Formula & Case & Functional & Remark & Result \\
\hline
elementary step CH$_{3}$OH* + F* ⟶ CH$_{3}$O* + HF* on F-precovered Rh(111) at 9.9 F per nm² & supercell area of 1.01 nm² & harmonic transition-state theory on rev-vdW-DF2 & this method missed its lab check on clean surfaces' barriers; an adsorbed state may be short-lived & log10 of the backward rate constant in s⁻¹ (300 °C, per site at unit coverages) 3.3 \\
elementary step NiCl$_{2}$* → NiCl* + Cl* on NiSi(111) (Ni/Si termination, Si precoverage 2.6 nm⁻²) & supercell area of 1.16 nm² & harmonic transition-state theory on rev-vdW-DF2 & this method missed its lab check on clean surfaces' barriers & log10 of the backward rate constant in s⁻¹ (300 °C, per site at unit coverages) 5.4; log10 of the reaction probability per collision from the gas (300 °C) 0.0 \\
conversion of molecularly adsorbed H$_{2}$ to 2 surface-bound H atoms on Si-terminated WSi$_{2}$(112) (tetragonal phase, preadsorbed H areal density 9.6 nm⁻²) & supercell area of 1.24 nm² & harmonic transition-state theory on r2SCAN+rVV10//rev-vdW-DF2 & the same calculation in rev-vdW-DF2 missed its lab check on clean surfaces' barriers; the layer rearranges into a higher form than its reference, and a lower one may exist & log10 of the backward rate constant in s⁻¹ (300 °C, per site at unit coverages) 0.6 \\
SiH$_{2}$Cl$_{2}$(ads) → SiHCl$_{2}$(ads) + H(ads) on NiSi$_{2}$(111) (Si termination, Cl precoverage 8.7 nm⁻²) & supercell area of 1.15 nm² & harmonic transition-state theory on rev-vdW-DF2 & this method missed its lab check on clean surfaces' barriers; the surface itself rearranges; an adsorbed state may be short-lived & log10 of the backward rate constant in s⁻¹ (300 °C, per site at unit coverages) 5.3 \\
reaction Ru(C6H6)(chd)* → Ru(cyclo[CH2CHCHCHCHCH])(C6H6)* + H* on Ru(0001) & chd: 1,3-cyclohexadiene & harmonic transition-state theory on r2SCAN+rVV10//rev-vdW-DF2 & the same calculation in rev-vdW-DF2 missed its lab check on barriers; an adsorbate's ring lies on the surface, and has nearly left its metal & log10 of the backward rate constant in s⁻¹ (300 °C, per site at unit coverages) -23.8 \\
reaction H2* → 2 H* on Si-terminated Mo3Si(110) precovered with 17.7 H per nm² & supercell area of 1.35 nm² & harmonic transition-state theory on rev-vdW-DF2 & this method missed its lab check on clean surfaces' barriers; the layer rearranges into a higher form than its reference, and a lower one may exist; an adsorbed state may be short-lived; the search may have missed a lower arrangement of the layer & log10 of the backward rate constant in s⁻¹ (300 °C, per site at unit coverages) 10.9 \\
the reaction BH3* + F* → BH2* + HF* on Mo(321) precovered with 10.8 F per nm² & 1.11 nm² cell & harmonic transition-state theory on rev-vdW-DF2 & this method missed its lab check on clean surfaces' barriers & log10 of the backward rate constant in s⁻¹ (300 °C, per site at unit coverages) 8.7 \\
reaction HMe-amd* → Me-amd* + H* on Co(0001) & HMe-amd: N,N'-dimethylacetamidine, Me-amd: N,N'-dimethylacetamidinate & harmonic transition-state theory on RPBE//rev-vdW-DF2 & - & log10 of the backward rate constant in s⁻¹ (300 °C, per site at unit coverages) 6.3; log10 of the reaction probability per collision from the gas (300 °C) -9.1 \\
surface reaction SiCl$_{2}$I$_{2}$_ads → SiCl$_{2}$I_ads + I_ads on Ti$_{5}$Si$_{3}$(0001), Si/Ti termination & - & harmonic transition-state theory on optB88-vdW//rev-vdW-DF2 & the same calculation in rev-vdW-DF2 missed its lab check on barriers; the program warned about an electronic state; it probably has a faster way to split; a reactant or product has no intact minimum & log10 of the backward rate constant in s⁻¹ (300 °C, per site at unit coverages) -7.4 \\
Al(C$_{2}$H$_{5}$)I* dissociation to Al(C$_{2}$H$_{5}$)* + I* on the (110) face of Al-terminated D0₂₃ (ZrAl3-type) ZrAl$_{3}$ & - & harmonic transition-state theory on RPBE//rev-vdW-DF2 & no saddle was found on the path & log10 of the backward rate constant in s⁻¹ (300 °C, per site at unit coverages) 11.1 \\
reaction Hf(NH3)CpCl3* → HfCpCl3* + NH3* on Hf/N-terminated HfN(100) & - & harmonic transition-state theory on RPBE//rev-vdW-DF2 & the barrier may be far too high, as the path may not begin at the reactant's lowest pose & log10 of the backward rate constant in s⁻¹ (300 °C, per site at unit coverages) 4.7 \\
C5H7O2* (acac) → CH$_{3}$C(O)CC(CH$_{3}$)O* + H* on mixed Co/Si-terminated CoSi$_{2}$(110) & acac: acetylacetonate & harmonic transition-state theory on RPBE//rev-vdW-DF2 & the surface itself rearranges & log10 of the backward rate constant in s⁻¹ (300 °C, per site at unit coverages) 9.1 \\
dissociation of adsorbed SiH$_{4}$ into adsorbed SiH$_{3}$ and adsorbed H on the Si-terminated (011) surface of PtSi (b < a < c setting) precovered with 15.8 Si per nm² & supercell area of 1.58 nm² & harmonic transition-state theory on rev-vdW-DF2 & this method missed its lab check on clean surfaces' barriers; the surface itself rearranges; the layer rearranges into a lower form than its reference; an adsorbed state may be short-lived; the search may have missed a lower arrangement of the layer & log10 of the backward rate constant in s⁻¹ (300 °C, per site at unit coverages) -3.0 \\
reaction Ir(C2H4)2(Cp)* → Ir(cyclo[CCHCHCHCH])(C2H4)2* + H* on Si-terminated IrSi(011) (axes b < a < c) & - & harmonic transition-state theory on RPBE//rev-vdW-DF2 & an adsorbate's ring lies on the surface, and has nearly left its metal; the barrier may be far too high, as the path may not begin at the reactant's lowest pose & log10 of the backward rate constant in s⁻¹ (300 °C, per site at unit coverages) -2.7 \\
the reaction AlH2(dmap)* → AlH2* + dmap* on Al/Cu-terminated θ-CuAl2(101) & dmap: 1-dimethylamino-2-propoxide & harmonic transition-state theory on RPBE//rev-vdW-DF2 & the barrier may be far too high, as the path may not begin at the reactant's lowest pose; DFT didn't follow the whole path & log10 of the backward rate constant in s⁻¹ (300 °C, per site at unit coverages) 8.8; log10 of the reaction probability per collision from the gas (300 °C) -8.8 \\
the reaction Si3H8* → SiH3SiH2SiH2* + H* on Ni-terminated δ-Ni2Si(100) (axes b < a < c) precovered with 5.7 CO per nm² & 1.05 nm² cell & harmonic transition-state theory on optB88-vdW//rev-vdW-DF2 & the same calculation in rev-vdW-DF2 missed its lab check on clean surfaces' barriers; the layer rearranges into a higher form than its reference, and a lower one may exist & log10 of the backward rate constant in s⁻¹ (300 °C, per site at unit coverages) 10.1; log10 of the reaction probability per collision from the gas (300 °C, if the layer doesn't block it) 0.0 \\
Zn(C$_{2}$H$_{5}$)* + WOF$_{4}$* → Zn(C$_{2}$H$_{5}$)F* + WOF$_{3}$* on W(110) & - & harmonic transition-state theory on optB88-vdW//rev-vdW-DF2 & the same calculation in rev-vdW-DF2 missed its lab check on barriers; an adsorbate has partly split; a lower path, on which other bonds change too, may exist; only an estimate, as no saddle converged & log10 of the backward rate constant in s⁻¹ (300 °C, per site at unit coverages) -2.4 \\
SiH$_{4}$* → SiH$_{3}$* + H* (MnP-type RhSi(011), b < a < c, Si-terminated, precovered with 15.2 Si nm⁻²) & supercell area of 1.58 nm² & harmonic transition-state theory on RPBE//rev-vdW-DF2 & - & log10 of the backward rate constant in s⁻¹ (300 °C, per site at unit coverages) -3.9; log10 of the reaction probability per collision from the gas (300 °C) -11.0 \\
HCl* → Cl* + H* on RhAl(110) (Al/Rh-terminated) with 8.9 O/nm² preadsorbed & supercell area of 1.01 nm² & harmonic transition-state theory on RPBE//rev-vdW-DF2 & the surface itself rearranges; the saddle has no imaginary mode on a rigid slab; may include a further rebuilding of the surface & log10 of the backward rate constant in s⁻¹ (300 °C, per site at unit coverages) 2.1 \\
reaction SiH$_{3}$Cl* → SiH$_{3}$* + Cl* on Si-terminated NbSi$_{2}$(10$\bar{1}$2) precovered with 3.9 N(CH$_{3}$)$_{2}$ per nm² & supercell area of 1.53 nm² & harmonic transition-state theory on RPBE//rev-vdW-DF2 & the surface itself rearranges; the layer rearranges into a higher form than its reference, and a lower one may exist; only an estimate, as no saddle converged & log10 of the backward rate constant in s⁻¹ (300 °C, per site at unit coverages) 7.4 \\
CH$_{3}$CH$_{2}$I* → CH$_{3}$CHI* + H* on Ir(111) with 2.5 nm⁻² of preadsorbed N,N'-dimethylacetamidinate & 1.61 nm² cell, Me-amd: N,N'-dimethylacetamidinate & harmonic transition-state theory on RPBE//rev-vdW-DF2 & - & log10 of the backward rate constant in s⁻¹ (300 °C, per site at unit coverages) 3.7 \\
the reaction Ni(CH3N(CH2)CH2CH2N(CH3)CH3)* → Ni* + CH3N(CH2)CH2CH2N(CH3)CH3* on Al-terminated Ni2Al3(10-11) & - & harmonic transition-state theory on RPBE//rev-vdW-DF2 & the surface itself rearranges; a lower minimum than the products' lies just after the saddle & log10 of the backward rate constant in s⁻¹ (300 °C, per site at unit coverages) 3.5 \\
the reaction Ni(tmeda)Cl* + Al(CH3)3Cl* → Ni(tmeda)(CH3)Cl* + Al(CH3)2Cl* on Al/Ni-terminated NiAl(110) & tmeda: tetramethylethylenediamine & harmonic transition-state theory on rev-vdW-DF2 & this method missed its lab check on barriers; a bond is so stretched that an adsorbate may be little more than its pieces; only an estimate, as no saddle converged; further bonds break past the saddle & log10 of the backward rate constant in s⁻¹ (300 °C, per site at unit coverages) 5.8 \\
decomposition of MoN(CO)2* to Mo(CO)2* + N* on the Mo/N-terminated (001) surface of β-Mo2N & - & harmonic transition-state theory on RPBE//rev-vdW-DF2 & the surface itself rearranges & log10 of the backward rate constant in s⁻¹ (300 °C, per site at unit coverages) 2.8 \\
SiHI$_{2}$* → SiHI* + I* on Si-terminated HfSi(210) (b < c < a) & - & harmonic transition-state theory on RPBE//rev-vdW-DF2 & - & log10 of the backward rate constant in s⁻¹ (300 °C, per site at unit coverages) 8.7 \\
the reaction Si3H8* → SiH3SiH2SiH2* + H* on Ru/Si-terminated CsCl-type RuSi(110) precovered with 2.1 tmm per nm² & 0.97 nm² cell, tmm: trimethylenemethane & harmonic transition-state theory on optB88-vdW//rev-vdW-DF2 & the same calculation in rev-vdW-DF2 missed its lab check on clean surfaces' barriers; the surface itself rearranges; an adsorbate has partly split & log10 of the backward rate constant in s⁻¹ (300 °C, per site at unit coverages) -0.9 \\
hydrogen loss from adsorbed Si$_{2}$H$_{6}$ (Si$_{2}$H$_{6}$* → SiH$_{3}$SiH$_{2}$* + H*) on the Si-terminated C54-TiSi$_{2}$(111) slab carrying 1.7 preadsorbed C$_{6}$H$_{6}$/nm² & supercell area of 1.82 nm² & harmonic transition-state theory on RPBE//rev-vdW-DF2 & - & log10 of the backward rate constant in s⁻¹ (300 °C, per site at unit coverages) 11.5; log10 of the reaction probability per collision from the gas (300 °C, if the layer doesn't block it) -5.2 \\